Calculations on the (100) surface of Rh3Sn4 (C2/m) (6.3 Å film) with SCAN+rVV10 (remark: doubtful) yield a work function of 4.33 eV. With HSE06, we obtain for MnRuCoGa (110) (F-43m) (thickness t = 4.1 Å) a work function of 4.07 eV. With r2SCAN, we obtain for Ru3Ga2Al (100) (Cmmm) (thickness t = 8.4 Å) a work function of 4.72 eV. With PBEsol, we obtain for Nb4CuGaC2 (11-20) (P-6m2) (thickness t = 6.2 Å) a work function of 3.51 eV.